r2SCAN+rVV10 run on α-cristobalite SiO2(101) with 4.9 single silanols per nm², reaction O-InMe2* + MeNH2 → O-InMe(NHMe)* + CH4 (co-reactant's ligand exchange; following O-H* + InMe3 → O-InMe2* + CH4; the grafted In is bonded to one O and one OH of the surface), 1.63 nm² cell finished: slab HOMO energy vs. vacuum before reaction = -6.59 eV, slab LUMO energy relative to vacuum before the reaction step = -1.41 eV, change in the supercell dipole moment along the outward surface normal from the pre-reaction surface to the TS = 0.57 e Å
r2SCAN meta-GGA run on PtAl2 (space group Fm-3m), fluorite-type structure, in compression along [110], other stresses relaxed (remark: past the first instability in r2SCAN) finished: separation r(Al–Al) of the neighboring atoms pulled apart most under compression to 6% strain = 3.224 Å, separation r(Al–Al) of the neighboring atoms pulled apart most under compression to 7% strain = 3.278 Å, separation r(Al–Al) of the neighboring atoms pulled apart most under compression to 7.5% strain = 3.306 Å, separation r(Al–Al) of the neighboring atoms pulled apart most under compression to 8% strain = 3.334 Å
r2SCAN meta-GGA run on BAs (boron monoarsenide) (space group F-43m, no. 216), one-dimensional strain normal to (111), laterally clamped finished: strain energy at 16.5% tensile strain = 270.9 meV atom⁻¹, strain energy at 18% tensile strain = 304.5 meV atom⁻¹
HISS run on m-hafnium(IV) oxide, S–vacancy defect pair (S(O)–V(O)), on O bonded to 3 Hf at 2.08 Å on average and O bonded to 3 Hf at 2.08 Å on average, magnetization 0 μB per cell at charge 0 and 1 μB per cell at charge -1, not the lowest-energy form at charge 0 (remark: one charge is never the lowest (negative U); such values missed their lab check) finished: vertical defect-to-conduction-band transition energy, initial charge -1 = 1.46 eV
RPBE ΔSCF on r2SCAN+rVV10 geometries run on bare Ir(111), Cl atom (in Cl2MoO; bonded to Mo) of the adsorbed product of the step MoO2Cl2 → MoOCl2* + O*, coverage 0.98 per nm² (remark: its lab check passed, but had no case like this; the product may have lower forms) finished: EB(Cl 2p3/2) (EF = 0, calibrated to one experimental line) = 198.23 eV
HSE06 hybrid DFT run on 4H-carborundum, S–Ti defect pair (S(C)–Ti(Si)), 4H polytype, charge +1, spin 1/2, on the quasi-cubic site of C and the quasi-cubic site of Si, about Cs symmetry, nucleus: S with 3 Si at 2.17 to 2.19 Å and 1 Ti at 2.39 Å, part of the defect, 2.39 Å from the atom with the most spin (remark: not fully relaxed; the isotropic part lacks core polarization) finished: ³³S A-tensor eigenvalue with the smallest absolute value = -9.59 MHz, ³³S principal hyperfine coupling constant of intermediate magnitude = -10.2 MHz, largest-magnitude principal component of A(³³S) = -10.6 MHz
PBEsol molecular dynamics run on Cl-Si(100)(2×1) with one Si-Cl bond on each dimer atom, one impact of a neutral 50 eV Ar atom, incident at 55° from the normal, on a line that passes 0.91 Å from Cl 1.9 Å above the top and 1.65 Å from Si 1.2 Å below the top, slab at 0 K (remark: not checked against measurements; one trajectory, not a mean) finished: count of broken slab bonds among the remaining atoms after relaxation = 1, number of new slab bonds among the atoms that stay, after relaxing = 1
r2SCAN meta-GGA run on amorphous oxide of In and Ga in the atomic ratio 2:1, Ga atom (bonded to 6 O; to 5 O without the defect; 2.41 Å from the defect) at interstitial H (charge +1; as a hydroxyl; nearest metals Ga at 2.4 Å, In at 2.6 Å, Ga at 2.9 Å, In at 2.9 Å and In at 3.1 Å) (remark: not checked against measurements; a learned potential made the glass; without the cell's charged background, about 0.2 eV higher per unit of positive charge; with the core hole its sign may differ) finished: initial-state ΔBE(Ga 1s) vs. the Ga mean in the defect-free film = 0.16 eV, initial-state Ga 1s core-level binding energy shift relative to the same atom in the defect-free structure = 0.26 eV
HSE06 hybrid DFT run on A-lanthanum sesquioxide, Hf–vacancy defect pair (Hf(La)–V(La)), charge +1, spin 1/2, about C1 symmetry, nucleus: La with 8 O at 2.29 to 2.95 Å, 2.79 Å from the atom with the most spin (remark: a lower, rearranged state exists; the isotropic part lacks core polarization) finished: lanthanum-139 principal hyperfine constant closest to zero = -4.93 MHz, middle eigenvalue of the ¹³⁹La hyperfine interaction tensor (ordered by absolute value) = -12.1 MHz, eigenvalue of the ¹³⁹La hyperfine interaction tensor with the largest absolute value = -15.3 MHz
DD-r2SCAN run on HfZrO4 (hafnium zirconate) (space group Pc, no. 7), Hf-site La (La(Hf)), total spin moment of 1 μB in the 0 charge state and 0 μB in the -1 charge state (remark: the same atoms are lower as another defect; such values missed their lab check) finished: vertical photoluminescence energy for electron capture at charge 0 = 3.78 eV
optB86b-vdW on r2SCAN geometries run on RhAl (rhodium aluminide) (space group Pm-3m, no. 221), Li diffusion by exchange with a vacancy, on the Rh sublattice, in a pair with one Rh vacancy (remark: not checked against measurements; an upper bound; activation energies built on it missed their lab check) finished: migration barrier in all three dimensions = 3.33 eV, energy of the highest solute–vacancy exchange transition state above the lowest-energy solute–vacancy pair = 1.80 eV
r2SCAN meta-GGA run on amorphous InGaZnO4 of low density (5.24 g/cm³), Ga atom (bonded to 4 O; to 5 O without the defect; 2.27 Å from the defect) at an O vacancy with one H 3.1 Å away (charge -1; as H on metal; the missing O was bonded to 1 In, 2 Ga and 1 Zn; the metals nearest to the vacant site are Zn at 1.6 Å, In at 2.0 Å, Ga at 2.3 Å, In at 3.2 Å and Ga at 3.4 Å) (remark: such values missed their lab check; a learned potential made the glass; it may ionize in a larger cell; metals trap two of the electrons, and in HSE06 such forms are almost never as stable as charge +1; the sign means little, as η is near 1) finished: ⁷¹Ga quadrupole coupling constant (C_Q) = 11.9 MHz, EFG asymmetry parameter η = 1
r2SCAN ΔSCF on r2SCAN+rVV10 geometries run on hydroxylated m-ZrO2(-111) slab with 4.5 bridge-bonded OH per nm² of surface, surface O atom (bonded to 3 Zr, and to Zr of the adsorbate; 0.8 Å below the adsorbate-free surface's top heavy atom) beside intact adsorbed Zr(NMe2)4, surface concentration Γ = 0.75 nm⁻² (remark: its lab check passed, but had no case like this; a bond of the surface opens) finished: O 1s core-level binding energy (CLBE, from the surface's pre-adsorption vacuum level, aligned to one measured peak) = 534.60 eV, O 1s core-level shift with respect to the substrate line = -0.06 eV, O 1s core-level shift excluding final-state screening, relative to the same line of the substrate = 0.04 eV, relaxation contribution to the O 1s chemical shift with respect to the substrate peak = -0.10 eV
r2SCAN-D4/SMD//B3LYP-D4 run on Ge–Si bond oxidation by peracetic acid in water (Ge(GeH3)(SiH3)(OH)–SiH3 cluster model of SiGe), stepwise oxidative pathway, 1 M etchant, 3 added explicit waters (remark: this method missed its lab check; the vibrations don't confirm a saddle) finished: Gibbs free energy of the first transition state (Si-O bond formation) relative to the separated reactants at 25 °C = 69.0 kJ mol⁻¹
rev-vdW-DF2 run on SiF2I* → SiF2* + I* on Si/Ti-terminated Ti5Si3(0001) (remark: this method missed its lab check; the program warned about an electronic state; the barrier may be far too high, as the top wasn't joined to the reactant; no saddle, as the path falls straight to the products) finished: maximum energy along the proposed reaction path, relative to the adsorbed reactant = 0.64 eV
harmonic transition-state theory on optB88-vdW//rev-vdW-DF2 run on the reaction Ru(chd)(CO)3* + O* → Ru(CO)3* + cyclo[CH(O)CH2CH2CHCHCH]* on Ru(10-11), chd: 1,3-cyclohexadiene (remark: the same calculation in rev-vdW-DF2 missed its lab check on barriers; a ligand is bound by another atom than usual; only an estimate, as no saddle converged) finished: log10(k_rev/s⁻¹) at 300 °C, per site at unit coverages = 0.6
ωB97X-D3(BJ) run on gas-phase protolysis Rh(acac)(cod) + HN(CH3)2 → Rh(N(CH3)2)(cod) + Hacac, Hacac: acetylacetone (enol), acac: acetylacetonate, cod: 1,5-cyclooctadiene finished: reaction entropy ΔSr (298 K, 1 bar) = 24.2 J/(mol K), ΣZPE(products) − ΣZPE(reactants) = -6.8 kJ mol⁻¹
detailed balance with unit sticking on optB88-vdW//rev-vdW-DF2 run on SiI2 adsorbed on Mo/Si-terminated tetragonal MoSi2(110) (remark: the same calculation in rev-vdW-DF2 missed its lab check on binding energies; some starts fell apart, so it may be short-lived) finished: log10 k_des(200 °C) in s⁻¹ = -17.0, log10 k_des(300 °C) in s⁻¹ = -11.1, log10 k_des(400 °C) in s⁻¹ = -6.9
r2SCAN meta-GGA run on amorphous In-Ga-Zn-O (In:Ga:Zn = 5:1:6), O atom (bonded to 2 In and 2 Ga; 3.59 Å from the defect) at interstitial H (charge -1; as a hydroxyl; nearest metals In at 2.7 Å, Zn at 2.7 Å, Ga at 2.8 Å, Zn at 2.8 Å and Zn at 3.3 Å) (remark: such values missed their lab check; a learned potential made the glass; it may ionize in a larger cell; metals trap two of the electrons, and in HSE06 such forms are almost never as stable as charge +1) finished: nuclear quadrupole coupling constant C_Q of ¹⁷O = 3.14 MHz, EFG asymmetry parameter η = 0.70
HSE06 hybrid DFT run on alpha-aluminum(III) oxide (space group R-3c, no. 167), F–H defect pair (F(O)–H(i)), net magnetization 1 μB (q = -1), 0 μB (q = -2), metastable geometry for q = -1 (remark: one charge is never the lowest (negative U); it has rearranged away from the named sites) finished: ΔQ (-1/-2) = 3.32 amu^½ Å, ΔR_max between charge states -1 and -2 = 0.45 Å
HSE06+rVV10 on r2SCAN+rVV10 geometries run on individual Hf atom on a free-standing 1H-WSe2 membrane with a defect cut from its upper face by removing one W and three Se atoms bonded to it, adsorbed from above, 77-atom sheet supercell finished: HOMO level, with the atom-side vacuum level as zero = -5.62 eV, E_LUMO vs. vacuum level on the side with the atom = -5.14 eV
r2SCAN meta-GGA run on an interstitial O2 molecule in amorphous Ga-Zn oxide (Ga:Zn = 5:1), at a site beside a void where it rests at charge 0 as a triplet O2 molecule, with O bonded to no metal, and O bonded to no metal (remark: a learned potential made the glass; not checked against measurements, and a related check on crystals missed; one site in one model) finished: E_CBM - E(0/2-) = 0.76 eV, E_CBM - E(0/-) = 0.90 eV, E_CBM - E(-/2-) = 0.61 eV
PBEsol ΔSCF on HSE06 geometries run on SiO2 on the polar faces of 4H-SiC, C atom (bonded to 1 C at 1.58 Å and 3 Si at 1.91 to 1.95 Å; 1.7 Å from the defect's centre; 3.2 Å into the 4H-SiC from the interface at the C face (000-1) of 4H-SiC) at a Si vacancy (charge +1; spin moment 1 μB; 3.8 Å into the 4H-SiC from the interface at the C face (000-1) of 4H-SiC) in a stack (remark: atoms' shifts narrowly missed their lab check; one small model of the interface; the mean of any spin-split line; atoms move off their sites) finished: C 1s core-level shift relative to the same atom in the defect-free structure = 1.05 eV
r2SCAN-D4//ωB97X-D3(BJ) run on gas-phase addition Mo((CH3)3CN)2Cl2 + NH3 → Mo((CH3)3CNH)((CH3)3CN)(NH2)Cl2 (remark: not checked against measurements) finished: ΔH‡(298 K) relative to separated reactants on the singlet surface = 70.1 kJ mol⁻¹
HSE06 on r2SCAN geometries run on amorphous In-Ga-Zn oxide (In:Ga:Zn = 2:1:1), O atom (neighbours Ga at 1.84 Å (which has 4 O), Ga at 1.90 Å (4 O), In at 2.14 Å (5 O); 2.1 Å from the defect) at an O vacancy (charge +2; the missing O was bonded to 1 In, 2 Ga and 1 Zn; nearest metals In at 1.9 Å, Ga at 2.2 Å, Zn at 2.2 Å, Ga at 2.3 Å and Zn at 2.9 Å) (remark: such values missed their lab check; a learned potential made the glass) finished: nuclear quadrupole coupling constant C_Q of ¹⁷O = 3.99 MHz, EFG asymmetry parameter η = 0.45
transition-state theory on rev-vdW-DF2//r2SCAN+rVV10 run on bare Ge(100), with buckled dimers (p(2×2)), reaction SiCl3* → SiCl2* + Cl* (further dissociation; following Si2Cl6 → SiCl3* + SiCl3*; the grafted Si is bonded to one Ge of the surface; SiCl3 = trichlorosilyl), 1.28 nm² cell (remark: not checked against measurements; the saddle may be that of another motion) finished: log10[k(100 °C)/s⁻¹] = -0.3, log10[k(200 °C)/s⁻¹] = 2.6, log10[k(300 °C)/s⁻¹] = 4.5, log10[k(400 °C)/s⁻¹] = 5.8
HSE06-D3(BJ)//r2SCAN+rVV10 run on GaAs(110) surface without adsorbates, reaction H2O → OH* + H* (dissociative adsorption), cell cross-section 1.35 nm² parallel to the surface (remark: not checked against measurements) finished: E_ads before reaction (negative = bound) = -0.92 eV, E(product) − E(separated reactants) = 0.06 eV, E_rxn at the most stable site found (product vs. separated reactants) = -0.45 eV
detailed balance with unit sticking on optB88-vdW//rev-vdW-DF2 run on CH3NC(CH3)NCH2 adsorbed on the (100) facet of NiAl with Al as the terminating layer (remark: the same calculation in rev-vdW-DF2 missed its lab check on binding energies) finished: log10 k_des(200 °C) in s⁻¹ = -25.7, log10 k_des(300 °C) in s⁻¹ = -17.8, log10 k_des(400 °C) in s⁻¹ = -12.3
r2SCAN meta-GGA run on amorphous oxide of In and Ga in the atomic ratio 1:5, Ga atom (bonded to 5 O; 3.48 Å from the defect) at an O vacancy (charge 0; the missing O was bonded to 1 In and 2 Ga; nearest metals Ga at 1.6 Å, Ga at 2.1 Å, In at 2.2 Å, Ga at 3.0 Å and Ga at 3.3 Å) (remark: such values missed their lab check; a learned potential made the glass; the sign means little, as η is near 1) finished: ⁷¹Ga quadrupole coupling constant (C_Q) = 10.5 MHz, EFG asymmetry parameter η = 0.90
HSE06 on r2SCAN+rVV10 geometries run on Hf0.5Zr0.5O2 in the antipolar Pbca structure with a cation-site Ce doping level of 12.5%, Hf14Zr14Ce4O64 SQS supercell, one configuration, matched to the polar phase's (001) plane at -2% biaxial strain, own lowest-energy orientation (remark: not checked against measurements) finished: highest occupied level relative to that of the polar Pca2_1 film, aligned at the anions = -0.16 eV, conduction band edge relative to that of the polar Pca21 film, with levels aligned at the anions = -0.15 eV
GGA-PBEsol run on polar orthorhombic (Pca21) Hf0.5Zr0.5O2 with Ti on 12.5% of the cation sites, biaxially strained (-2%) (111) film, one Hf14Zr14Ti4O64 special quasi-random supercell, monodomain state, direction 1 the long axis and direction 3 the polar axis, with P measured from fluorite (remark: not checked against measurements) finished: stiffness coefficient C44 = 83 GPa, stiffness coefficient C55 = 91 GPa, stiffness coefficient C66 = 130 GPa
rev-vdW-DF2 run on the reaction CH3CH(CH3)NCHCHNC(CH2)CH3* → CH3CH(CH3)NCH* + CH3C(CH2)NCH* on Ni/Si-terminated NiSi(010) (axes b < a < c) (remark: not checked against measurements) finished: ΔE_rxn (species adsorbed separately) = -0.05 eV